Simulation summary

## MgZn3Se4 in P-43m, No. 215, interstitial potassium (K_i), ordered alloy
r²SCAN results
net atomic charge of K from Bader analysis, defect charge state +1: 0.67 e

## Si2CN4 in Aea2, interstitial K
r²SCAN results
remark: this charge state isn't settled
net atomic charge of K from Bader analysis, defect charge state -1: 0.84 e
net atomic charge of K from Bader analysis, defect charge state -3: 0.82 e

## ceria (CeO2), potassium atom occupying a cerium lattice site (K_Ce)
r²SCAN results
net atomic charge of K from Bader analysis, defect charge state +1: 0.84 e
net atomic charge of K from Bader analysis, defect charge state -1: 0.82 e
net atomic charge of K from Bader analysis, defect charge state -3: 0.80 e